Computed values

| Formula | Theory | Total magnetic moment per atom [Bohr magnetons per atom] |
|---|---|---|
| half-Heusler BiCoZr | r²SCANh | 0.00 |